Relaxed structures from a DFT study of these cases:
- an O vacancy with added 2 H near the interface of SiO2 on Si(001) (model 2)
- an O vacancy near the interface of SiO2 on Si(001) (model 2)

They can include metastable forms and reference structures, such as a clean host or a free molecule. Learned potentials proposed many of the starting structures, and made any amorphous part.

A periodic cell (H8O83Si167, charge +2), relaxed in r2SCAN:
258
Lattice="12.1738 0 0 0 12.1738 0 0.0833 -0.0539 29.9199" pbc="T T T"
H 12.122 8.181 0.056
Si 9.059 6.951 0.207
Si 7.035 10.752 0.545
Si 4.1 5.244 0.658
O 7.844 7.941 0.656
Si 0.93 0.413 0.812
O 8.587 5.584 0.937
O 3.855 6.795 1.049
H 3.518 1.226 1.12
Si 10.055 3.011 1.086
Si 11.156 7.756 1.083
O 2.038 11.424 1.134
Si 4.903 1.757 1.209
Si 0.017 4.095 1.21
Si 10.908 11.649 1.256
Si 7.31 8.844 1.934
O 2.976 9.098 1.879
Si 6.142 0.057 2.206
Si 8.724 4.589 2.227
Si 1.126 2.336 2.292
Si 4.73 3.756 2.36
Si 3.531 7.647 2.4
Si 2.506 10.563 2.441
Si 9.913 1.153 2.477
Si 12.045 6.066 2.453
Si 10.985 9.656 2.456
Si 6.728 4.269 3.526
Si 5.578 7.998 3.494
Si 7.921 0.663 3.628
Si 9.025 9.186 3.612
Si 4.346 11.495 3.601
Si 2.95 3.004 3.668
Si 1.785 6.673 3.691
Si 10.266 5.456 3.813
Si 0.627 10.222 3.816
Si 11.639 1.813 3.867
Si 6.118 6.124 4.882
Si 3.666 1.16 4.96
Si 7.298 2.477 4.981
Si 2.382 4.837 5.037
Si 9.629 7.348 5.033
Si 4.927 9.711 5
Si 8.48 10.992 5.005
Si 10.963 3.654 5.148
Si 0.038 12.104 5.116
Si 1.211 8.427 5.153
Si 5.474 1.825 6.333
Si 4.28 5.478 6.293
Si 1.883 0.562 6.401
Si 9.1 3.034 6.413
Si 7.844 6.702 6.39
Si 11.49 7.886 6.419
Si 3.091 9.093 6.385
Si 6.691 10.358 6.389
Si 10.323 11.539 6.388
Si 0.608 4.27 6.472
Si 6.081 0.009 7.723
Si 9.725 1.192 7.746
Si 4.867 3.653 7.697
Si 8.487 4.872 7.749
Si 3.667 7.271 7.726
Si 1.238 2.395 7.754
Si 12.132 6.087 7.803
Si 7.266 8.531 7.752
Si 10.925 9.728 7.764
Si 2.471 10.918 7.755
Si 7.907 0.581 9.093
Si 11.57 1.779 9.099
Si 3.054 3.033 9.098
Si 6.672 4.24 9.102
Si 10.306 5.459 9.137
Si 1.823 6.714 9.101
Si 5.449 7.918 9.112
Si 9.095 9.12 9.107
Si 0.608 10.335 9.094
Si 4.276 11.572 9.104
Si 7.272 2.384 10.448
Si 10.93 3.597 10.447
Si 2.432 4.873 10.434
Si 6.073 6.09 10.443
Si 3.648 1.199 10.479
Si 9.712 7.316 10.467
Si 1.217 8.538 10.481
Si 4.853 9.758 10.473
Si 8.512 10.945 10.474
Si 12.183 12.136 10.49
Si 5.466 1.79 11.849
Si 9.101 2.952 11.795
Si 0.591 4.253 11.762
Si 4.258 5.477 11.798
Si 7.888 6.707 11.806
Si 11.534 7.944 11.823
Si 3.026 9.191 11.849
Si 6.68 10.373 11.823
Si 10.351 11.51 11.849
Si 1.836 0.569 11.863
Si 1.238 2.456 13.121
Si 8.471 4.814 13.064
Si 12.117 6.079 13.098
Si 3.668 7.335 13.114
Si 9.707 1.134 13.201
Si 4.894 3.656 13.162
Si 7.293 8.562 13.163
Si 6.003 12.124 13.25
Si 10.974 9.726 13.293
Si 2.409 10.946 13.335
Si 11.588 1.824 14.44
Si 10.258 5.425 14.409
Si 1.784 6.745 14.358
Si 3.074 3.036 14.486
Si 6.734 4.253 14.523
Si 5.486 7.937 14.496
Si 7.847 0.54 14.578
Si 9.109 9.101 14.611
Si 4.238 11.504 14.742
Si 0.576 10.341 14.763
Si 2.568 5.005 15.665
Si 10.949 3.645 15.765
Si 6.32 6.182 15.808
Si 9.337 7.07 15.807
Si 7.408 2.445 15.877
Si 12.206 0.184 15.99
Si 3.686 1.299 15.957
Si 1.174 8.347 15.982
Si 8.191 10.804 15.971
Si 4.794 9.548 16.081
O 7.842 6.641 16.43
Si 0.649 4.446 16.876
Si 11.406 7.365 17.024
H 9.319 11.526 16.954
Si 4.222 6.02 17.055
Si 5.573 1.984 17.219
Si 9.352 2.699 17.233
Si 1.821 0.962 17.345
Si 3.205 8.202 17.327
Si 10.36 0.524 17.427
H 12.155 5.848 17.353
Si 6.639 9.886 17.561
O 5.287 3.301 18.127
O 6.06 0.82 18.229
H 2.135 12.042 18.298
Si 1.443 3.033 18.545
O 11.305 7.734 18.593
O 9.138 3.453 18.684
Si 4.264 4.398 18.733
O 3.015 8.535 18.918
O 10.244 10.116 18.924
Si 6.016 11.593 19.019
O 2.856 3.648 19.058
Si 7.245 8.377 19.39
O 6.304 7.049 19.509
O 8.835 7.982 19.468
Si 10.32 8.619 19.532
Si 10.636 11.601 19.464
O 4.538 11.397 19.644
O 0.432 2.905 19.785
O 12.177 11.691 19.949
O 4.86 4.926 20.13
O 7.106 11.623 20.215
Si 8.914 3.173 20.281
O 7.974 1.873 20.434
Si 2.969 8.341 20.538
H 6.929 9.193 20.58
Si 5.401 6.342 20.688
O 9.665 12.018 20.682
O 2.408 0.084 20.892
O 11.051 8.73 20.95
Si 8.159 0.373 21.017
O 10.32 2.803 20.975
O 8.244 4.439 21.021
O 4.119 7.288 21.001
O 1.476 7.904 20.967
Si 3.709 11.288 21.031
Si 11.905 2.751 21.238
O 3.261 9.757 21.23
Si 0.842 12.133 21.283
O 0.226 1.341 21.837
O 11.696 6.414 21.808
Si 12.227 7.934 21.751
O 6.328 5.971 21.96
O 0.125 3.904 22.262
O 4.647 11.693 22.266
Si 7.336 4.748 22.351
O 0.73 10.998 22.388
H 7.944 0.294 22.46
O 6.573 3.372 22.746
Si 12.001 5.323 22.957
O 0.134 8.645 23.202
O 8.234 5.19 23.619
Si 0.073 10.213 23.626
O 1.144 5.82 23.719
Si 4.62 -0.006 23.816
O 4.95 1.566 23.789
O 10.731 10.754 23.802
O 10.798 5.305 24.007
Si 6.109 2.625 24.118
O 3.147 11.87 24.414
Si 9.431 4.767 24.639
O 9.571 3.154 24.727
O 5.73 11.411 24.689
O 7.342 1.838 24.826
O 8.219 10.625 24.774
O 0.971 10.472 24.947
O 3.24 5.208 24.983
O 5.602 6.355 24.958
O 6.32 8.879 24.96
Si 9.735 11.087 25.042
O 5.51 3.751 25.09
O 9.673 0.527 25.242
Si 1.661 5.409 25.186
Si 8.843 1.904 25.449
Si 6.747 10.378 25.379
Si 4.739 5.096 25.5
Si 2.409 10.966 25.53
O 0.967 3.984 25.584
Si 6.055 7.596 25.889
O 3.336 9.7 25.913
O 9.221 5.431 26.096
O 1.308 6.621 26.203
O 10.321 10.164 26.229
O 2.923 2.494 26.507
Si 1.381 2.916 26.743
O 7.402 7.238 26.705
O 0.464 1.554 26.801
O 2.185 11.774 26.907
O 8.765 2.233 27.024
O 4.878 7.896 26.956
O 6.706 10.512 27.01
O 4.713 5.154 27.116
H 3.618 2.606 27.165
Si 8.28 6.013 27.279
Si 3.751 8.982 27.316
O 12.037 8.501 27.5
Si 1.108 7.427 27.598
Si 11.147 9.87 27.576
Si 0.913 0.239 27.671
O 7.295 4.81 27.756
O 12.023 11.21 27.845
O 2.443 8.285 27.955
O 5.43 2.907 28.07
O 1.146 3.692 28.126
Si 5.761 4.502 28.146
O 5.517 0.283 28.259
O 4.437 10.042 28.345
Si 5.849 10.858 28.372
O 9.282 0.149 28.49
Si 8.873 1.718 28.537
O 9.151 6.583 28.525
O 0.918 6.273 28.736
O 10.021 9.786 28.766
Si 5.864 1.668 29.033
O 1.265 0.762 29.168
O 7.456 1.817 29.304
Si 1.308 4.778 29.287
O 9.877 2.645 29.398
O 5.486 5.116 29.608
Si 9.398 11.093 29.578
O 2.875 4.706 29.753

A periodic cell (H8O83Si167, net moment 2 μB), relaxed in r2SCAN:
258
Lattice="12.1738 0 0 0 12.1738 0 0.0833 -0.0539 29.9199" pbc="T T T"
H 12.107 8.176 0.052
Si 9.052 6.945 0.205
Si 7.035 10.747 0.554
Si 4.098 5.237 0.655
O 7.836 7.932 0.655
Si 0.925 0.411 0.82
O 8.584 5.573 0.926
O 3.851 6.789 1.042
H 3.514 1.224 1.111
Si 10.049 3.007 1.087
Si 11.148 7.751 1.086
O 2.032 11.418 1.129
Si 4.899 1.752 1.208
Si 0.012 4.09 1.214
Si 10.903 11.645 1.261
Si 7.306 8.835 1.94
O 2.971 9.091 1.868
Si 6.136 0.052 2.21
Si 8.72 4.586 2.227
Si 1.121 2.333 2.298
Si 4.727 3.752 2.359
Si 3.527 7.642 2.398
Si 2.5 10.556 2.439
Si 9.905 1.149 2.477
Si 12.04 6.063 2.455
Si 10.978 9.65 2.459
Si 6.725 4.266 3.527
Si 5.572 7.993 3.495
Si 7.915 0.659 3.632
Si 9.019 9.181 3.618
Si 4.337 11.488 3.601
Si 2.947 3.002 3.671
Si 1.783 6.67 3.691
Si 10.26 5.455 3.814
Si 0.623 10.217 3.816
Si 11.63 1.811 3.87
Si 6.114 6.12 4.887
Si 3.66 1.155 4.959
Si 7.292 2.474 4.984
Si 2.378 4.834 5.04
Si 9.624 7.344 5.04
Si 4.921 9.707 5.004
Si 8.474 10.989 5.01
Si 0.03 12.101 5.115
Si 10.956 3.653 5.152
Si 1.206 8.423 5.155
Si 5.467 1.817 6.333
Si 4.276 5.473 6.298
Si 1.874 0.562 6.4
Si 9.095 3.031 6.417
Si 7.838 6.698 6.397
Si 11.487 7.881 6.424
Si 3.085 9.089 6.388
Si 6.684 10.354 6.395
Si 10.318 11.535 6.391
Si 0.604 4.267 6.476
Si 6.074 0.006 7.729
Si 9.723 1.189 7.748
Si 4.86 3.643 7.697
Si 3.662 7.268 7.731
Si 1.233 2.393 7.759
Si 8.481 4.867 7.758
Si 12.127 6.082 7.809
Si 7.258 8.526 7.758
Si 10.92 9.724 7.768
Si 2.46 10.919 7.752
Si 7.906 0.578 9.096
Si 11.565 1.777 9.106
Si 3.05 3.03 9.104
Si 6.663 4.226 9.104
Si 10.303 5.452 9.145
Si 1.818 6.712 9.11
Si 5.441 7.914 9.121
Si 9.09 9.115 9.111
Si 0.603 10.336 9.096
Si 4.26 11.572 9.102
Si 2.426 4.869 10.442
Si 6.058 6.072 10.441
Si 3.647 1.199 10.486
Si 7.281 2.378 10.458
Si 10.928 3.592 10.462
Si 9.704 7.309 10.472
Si 1.206 8.54 10.485
Si 4.83 9.76 10.472
Si 8.51 10.942 10.475
Si 12.179 12.135 10.496
Si 9.107 2.943 11.82
Si 0.59 4.253 11.776
Si 4.249 5.472 11.812
Si 7.873 6.681 11.795
Si 11.525 7.948 11.828
Si 6.662 10.373 11.803
Si 1.832 0.575 11.87
Si 5.475 1.779 11.852
Si 3.009 9.19 11.863
Si 10.348 11.506 11.854
Si 1.242 2.458 13.14
Si 8.487 4.814 13.086
Si 12.107 6.086 13.1
Si 3.631 7.325 13.133
Si 7.257 8.543 13.107
Si 9.724 1.123 13.226
Si 4.907 3.644 13.162
Si 10.947 9.722 13.301
Si 2.389 10.953 13.346
Si 6.033 12.122 13.257
Si 10.27 5.454 14.436
Si 1.75 6.74 14.396
Si 11.597 1.844 14.472
Si 3.09 3.042 14.493
Si 6.74 4.242 14.529
Si 5.466 7.937 14.478
Si 9.024 9.092 14.537
Si 7.877 0.506 14.607
Si 4.249 11.504 14.726
Si 0.547 10.366 14.779
Si 2.538 4.98 15.684
Si 11.005 3.686 15.786
Si 6.306 6.188 15.794
Si 9.313 7.136 15.784
Si 7.472 2.443 15.874
Si 0.068 0.22 16.029
Si 3.731 1.298 15.951
Si 1.084 8.362 15.989
Si 8.27 10.769 15.994
Si 4.762 9.542 16.076
O 7.82 6.659 16.408
H 9.441 11.301 16.834
Si 0.72 4.323 16.965
Si 4.198 6.03 17.029
Si 11.331 7.356 17.051
Si 5.627 2.007 17.185
Si 9.407 2.758 17.23
H 11.929 5.929 17.215
Si 3.147 8.205 17.287
Si 1.921 0.817 17.365
Si 10.5 0.703 17.512
Si 6.619 9.908 17.513
O 5.392 3.374 18.041
H 2.267 11.762 18.138
O 6.037 0.871 18.265
Si 1.55 2.862 18.519
O 11.223 7.804 18.616
O 9.118 3.553 18.661
Si 4.298 4.383 18.682
O 3.003 8.541 18.894
O 2.968 3.518 19.009
O 10.211 10.201 18.974
Si 6.045 11.615 18.995
Si 7.176 8.44 19.378
O 6.299 7.061 19.501
Si 10.661 11.683 19.466
O 8.77 8.1 19.552
Si 10.273 8.7 19.552
O 4.587 11.402 19.674
O 0.592 2.836 19.824
O 12.203 11.658 19.992
O 4.872 4.915 20.098
Si 8.957 3.227 20.245
O 7.167 11.658 20.17
O 8.014 1.93 20.425
Si 2.959 8.339 20.504
H 6.761 9.234 20.557
Si 5.39 6.337 20.654
O 9.716 12.101 20.721
O 2.434 0.091 20.921
O 10.386 2.867 20.9
Si 8.192 0.423 20.988
O 8.287 4.466 21.046
O 4.096 7.27 20.979
O 1.462 7.923 20.955
O 11.022 8.766 20.977
Si 3.725 11.278 21.028
Si 11.962 2.748 21.208
O 3.265 9.748 21.213
Si 0.86 -0.033 21.301
Si 12.211 7.956 21.727
O 11.691 6.43 21.802
O 0.217 1.337 21.87
O 6.308 5.963 21.945
O 0.153 3.909 22.25
Si 7.332 4.757 22.334
O 4.65 11.65 22.293
H 7.925 0.344 22.427
O 0.777 11.027 22.44
O 6.573 3.372 22.733
Si 11.996 5.324 22.929
O 0.144 8.649 23.196
O 8.199 5.191 23.638
Si 0.087 10.211 23.629
O 1.121 5.826 23.728
Si 4.62 -0.015 23.822
O 4.948 1.559 23.782
O 10.743 10.752 23.814
O 10.782 5.291 23.975
Si 6.104 2.625 24.096
O 3.15 11.875 24.441
Si 9.42 4.767 24.622
O 9.562 3.154 24.729
O 5.728 11.422 24.722
O 7.33 1.845 24.828
O 8.218 10.614 24.781
O 3.224 5.205 24.988
O 5.582 6.36 24.955
O 6.307 8.882 24.967
O 0.969 10.452 24.974
Si 9.736 11.083 25.038
O 5.493 3.749 25.07
O 9.66 0.524 25.244
Si 1.643 5.407 25.183
Si 8.832 1.903 25.444
Si 6.746 10.378 25.387
Si 4.728 5.092 25.488
Si 2.407 10.959 25.541
O 0.958 3.98 25.592
Si 6.046 7.593 25.887
O 3.341 9.697 25.925
O 9.229 5.431 26.09
O 1.299 6.615 26.212
O 10.312 10.167 26.237
O 2.915 2.484 26.526
Si 1.373 2.913 26.749
O 7.398 7.229 26.694
O 0.462 1.547 26.804
O 2.183 11.763 26.924
O 8.758 2.227 27.023
O 4.879 7.888 26.968
O 6.713 10.498 27.022
O 4.71 5.142 27.105
H 3.615 2.633 27.17
Si 8.281 6.008 27.268
Si 3.753 8.977 27.325
O 12.034 8.5 27.507
Si 1.104 7.425 27.603
Si 11.141 9.87 27.58
Si 0.91 0.234 27.678
O 7.293 4.805 27.744
O 12.017 11.209 27.854
O 2.441 8.28 27.96
O 5.429 2.9 28.065
O 1.131 3.69 28.13
Si 5.759 4.496 28.137
O 5.52 0.276 28.26
O 4.441 10.034 28.355
Si 5.855 10.85 28.382
O 9.278 0.146 28.494
Si 8.869 1.715 28.535
O 9.142 6.581 28.52
O 0.915 6.271 28.743
O 10.016 9.783 28.77
Si 5.861 1.662 29.034
O 1.257 0.763 29.173
O 7.453 1.816 29.302
Si 1.302 4.774 29.294
O 9.873 2.645 29.395
O 5.481 5.113 29.596
Si 9.395 11.091 29.585
O 2.873 4.7 29.744

A periodic cell (H8O83Si167, charge +2), relaxed in r2SCAN:
258
Lattice="12.1738 0 0 0 12.1738 0 0.0833 -0.0539 29.9199" pbc="T T T"
H 12.124 8.187 0.051
Si 9.061 6.959 0.203
Si 7.036 10.758 0.54
Si 4.1 5.25 0.654
O 7.846 7.947 0.653
Si 0.933 0.418 0.802
O 8.589 5.59 0.929
O 3.85 6.801 1.044
H 3.52 1.235 1.117
Si 10.054 3.018 1.078
Si 11.158 7.764 1.079
O 2.04 11.431 1.13
Si 4.905 1.765 1.206
Si 0.016 4.103 1.208
Si 10.909 11.656 1.249
Si 7.311 8.852 1.929
O 2.976 9.106 1.875
Si 6.144 0.064 2.202
Si 8.724 4.597 2.221
Si 1.126 2.343 2.285
Si 4.73 3.764 2.357
Si 12.045 6.075 2.45
Si 3.53 7.655 2.396
Si 2.506 10.572 2.438
Si 9.914 1.16 2.47
Si 10.986 9.664 2.451
Si 6.728 4.28 3.522
Si 5.578 8.008 3.489
Si 7.923 0.673 3.623
Si 9.025 9.198 3.608
Si 4.347 11.505 3.597
Si 2.948 3.014 3.663
Si 1.784 6.685 3.688
Si 10.264 5.467 3.808
Si 0.626 10.233 3.812
Si 11.639 1.822 3.86
Si 6.118 6.136 4.879
Si 3.666 1.171 4.955
Si 7.298 2.488 4.976
Si 2.381 4.848 5.032
Si 9.629 7.361 5.029
Si 4.927 9.721 4.996
Si 8.481 11.004 5.001
Si 10.963 3.665 5.142
Si 0.036 12.116 5.112
Si 1.209 8.44 5.15
Si 5.473 1.837 6.328
Si 4.278 5.491 6.288
Si 1.882 0.575 6.397
Si 9.1 3.047 6.408
Si 7.843 6.717 6.386
Si 11.488 7.9 6.416
Si 3.089 9.108 6.381
Si 6.691 10.37 6.384
Si 10.322 11.553 6.386
Si 0.607 4.283 6.467
Si 6.077 0.02 7.718
Si 9.722 1.207 7.743
Si 1.237 2.409 7.749
Si 4.865 3.667 7.69
Si 8.487 4.887 7.744
Si 3.664 7.286 7.72
Si 7.266 8.546 7.749
Si 12.13 6.101 7.798
Si 10.924 9.743 7.763
Si 2.468 10.932 7.754
Si 7.9 0.596 9.088
Si 11.569 1.795 9.094
Si 3.052 3.049 9.091
Si 6.669 4.257 9.094
Si 10.305 5.477 9.133
Si 1.821 6.731 9.097
Si 5.445 7.937 9.105
Si 9.095 9.138 9.107
Si 0.606 10.35 9.094
Si 4.273 11.587 9.102
Si 7.261 2.399 10.44
Si 10.929 3.614 10.441
Si 2.43 4.889 10.427
Si 6.07 6.109 10.431
Si 12.18 -0.02 10.489
Si 3.645 1.218 10.475
Si 9.713 7.334 10.467
Si 1.213 8.552 10.482
Si 4.85 9.773 10.471
Si 8.511 10.966 10.472
Si 9.093 2.967 11.776
Si 0.59 4.276 11.756
Si 4.257 5.497 11.788
Si 7.88 6.732 11.795
Si 11.534 7.963 11.832
Si 3.024 9.202 11.85
Si 6.677 10.392 11.819
Si 1.834 0.588 11.86
Si 5.455 1.816 11.852
Si 10.35 11.529 11.851
Si 8.458 4.83 13.033
Si 1.236 2.478 13.114
Si 12.118 6.093 13.103
Si 3.669 7.344 13.115
Si 9.702 1.162 13.193
Si 4.88 3.686 13.167
Si 7.3 8.588 13.159
Si 5.999 12.146 13.244
Si 10.968 9.749 13.301
Si 2.403 10.963 13.329
Si 11.581 1.869 14.431
Si 10.229 5.443 14.381
Si 1.787 6.765 14.372
Si 3.054 3.08 14.495
Si 6.735 4.276 14.511
Si 5.493 7.96 14.487
Si 7.845 0.558 14.571
Si 9.112 9.1 14.623
Si 4.233 11.516 14.733
Si 0.585 10.351 14.766
Si 2.545 5.021 15.721
Si 10.939 3.682 15.763
Si 6.352 6.213 15.791
Si 9.384 7.084 15.825
Si 3.701 1.331 15.932
Si 7.409 2.466 15.866
Si 12.174 0.207 15.959
Si 1.137 8.358 15.997
Si 8.183 10.816 15.956
Si 4.791 9.566 16.077
O 7.865 6.653 16.428
Si 0.432 4.958 16.781
H 9.314 11.534 16.947
Si 4.241 6.076 17.025
Si 11.508 7.131 17.041
Si 5.579 2.002 17.212
Si 9.352 2.71 17.227
Si 1.796 1.042 17.266
Si 3.186 8.233 17.315
Si 10.351 0.522 17.419
Si 6.636 9.907 17.558
O 5.269 3.313 18.119
O 6.06 0.842 18.229
H 0.541 4.306 18.216
H 2.077 0.076 18.358
Si 1.503 2.983 18.63
O 11.369 7.535 18.62
O 9.131 3.448 18.684
Si 4.298 4.468 18.691
O 10.425 10.029 18.815
O 3.017 8.541 18.916
O 2.842 3.772 18.991
Si 5.988 11.61 19.014
O 8.89 7.984 19.373
Si 7.304 8.389 19.361
Si 10.672 11.526 19.409
O 6.35 7.069 19.501
Si 10.411 8.535 19.456
O 4.497 11.439 19.621
O 0.59 2.759 19.91
O 12.186 11.713 19.944
O 4.88 4.957 20.105
O 7.044 11.626 20.237
Si 8.946 3.139 20.279
O 8.039 1.819 20.437
Si 2.991 8.347 20.536
H 7.04 9.196 20.568
O 9.637 11.864 20.6
Si 5.441 6.364 20.674
O 2.392 0.095 20.926
O 10.382 2.773 20.915
O 11.079 8.68 20.908
Si 8.18 0.305 20.998
O 8.283 4.391 21.045
O 4.164 7.315 20.993
O 1.512 7.886 20.99
Si 3.703 11.305 21.028
O 3.273 9.768 21.222
Si 11.931 2.682 21.312
Si 0.827 12.095 21.307
Si 0.068 7.894 21.734
O 11.734 6.362 21.782
O 0.18 1.263 21.937
O 6.366 5.963 21.938
O 0.124 3.853 22.318
O 4.653 11.711 22.253
H 8.02 0.229 22.448
Si 7.35 4.728 22.35
O 0.726 10.909 22.355
O 6.561 3.364 22.737
Si 12.009 5.302 22.965
O 0.101 8.589 23.199
O 8.231 5.168 23.63
Si 12.238 10.16 23.615
O 1.152 5.805 23.721
Si 4.619 -0.009 23.809
O 4.945 1.565 23.804
O 10.734 10.733 23.794
O 10.794 5.314 24.001
Si 6.113 2.62 24.117
O 3.143 11.852 24.394
Si 9.438 4.759 24.642
O 9.592 3.146 24.722
O 5.729 11.405 24.678
O 7.357 1.835 24.807
O 8.22 10.625 24.769
O 5.599 6.357 24.949
O 0.975 10.432 24.924
O 3.247 5.192 24.983
O 6.324 8.877 24.956
Si 9.74 11.077 25.033
O 5.527 3.751 25.092
O 9.684 0.519 25.23
Si 1.67 5.401 25.19
Si 8.855 1.896 25.439
Si 6.749 10.377 25.374
Si 4.749 5.093 25.498
Si 2.406 10.946 25.512
O 0.97 3.98 25.59
Si 6.059 7.593 25.884
O 3.343 9.69 25.904
O 9.23 5.419 26.101
O 1.318 6.619 26.2
O 10.322 10.156 26.222
O 2.924 2.487 26.52
Si 1.381 2.911 26.749
O 7.408 7.229 26.693
O 0.463 1.551 26.796
O 2.173 11.761 26.883
O 8.768 2.227 27.013
O 4.888 7.896 26.957
O 6.706 10.517 27.003
O 4.723 5.159 27.112
H 3.618 2.613 27.176
Si 8.287 6.011 27.279
Si 3.757 8.98 27.311
O 12.04 8.498 27.495
Si 1.113 7.427 27.594
Si 11.146 9.866 27.573
Si 0.913 0.232 27.66
O 7.302 4.809 27.761
O 12.02 11.207 27.839
O 2.447 8.284 27.95
O 5.43 2.913 28.07
O 1.141 3.687 28.131
Si 5.766 4.506 28.147
O 5.515 0.288 28.254
O 4.437 10.047 28.336
Si 5.849 10.863 28.366
O 9.285 0.15 28.483
Si 8.875 1.718 28.529
O 9.155 6.59 28.521
O 0.919 6.273 28.732
O 10.02 9.785 28.762
Si 5.865 1.671 29.03
O 1.274 0.754 29.155
O 7.458 1.818 29.294
Si 1.309 4.78 29.286
O 9.877 2.649 29.39
O 5.487 5.125 29.606
Si 9.399 11.095 29.573
O 2.877 4.708 29.746
